Calculated properties

LiY2Mg2AlB12 in Pmc2_1, no. 26 | r²SCAN | total magnetic moment per atom 0.00 μ_B/atom
Cu3Ta7O19 in P6_3/m, no. 176 | r²SCANh | total magnetic moment per atom 0.00 μ_B/atom
Rb2K2CuCdSnAs in Pmma | r²SCAN | total magnetic moment per atom 0.00 μ_B/atom
IrGaSi6 in R-3, no. 148 | r²SCAN | total magnetic moment per atom 0.00 μ_B/atom